The etch step (*Si)2(*SiH)SiH + H2(g) → (*Si)(*SiH)SiH2 + *SiH (H2 breaking the Si-Si back bond) on mono-H-terminated Si(100)-(2×1) (one H bonded to each dimer atom) (1.18 nm² supercell) was studied in r2SCAN+rVV10, where its length of the new Si-H bond in the product (shorter of two) equals 1.48 Å and its length of the new Si-H bond in the product (longer of two) equals 1.49 Å.